Simulation summary

crystal; symmetry; case; theory; substitution energy [eV]
Al2InAs3; P3m1; Si at the Al position (Si_Al) (site 2 of 2), 1 of 8 replaced; PET-OMat-S (machine-learned potential); 1.45